Calculated properties

TaB2 in #194 was studied in DFT (PBEsol), where its formation energy per atom equals -0.7 eV/atom. Experimentally, TaB2 (P6/mmm) has a formation enthalpy of -51.7 kcal/mol (298 K).
CdHgAsCl in #156 was studied in PBE+D3(BJ), where its formation energy per atom equals -0.3 eV/atom.